Computed values

The exchange of a host Ni atom with a neighboring Ni vacancy in Al3 Ni1 [Pnma, orthorhombic] (d = 4.07 Å, Δ(x, y, z) = (0.26, 0.5, 0.11) in fractional coordinates) was studied in RPBE (remark: not checked against measurements; the jump passes through an intermediate minimum), where its energy barrier equals 2.58 eV.